Computed values

When CsNaWS4 in I-4, No. 82 is calculated with DFT-HSE06, the calculated energy band gap is 2.78 eV.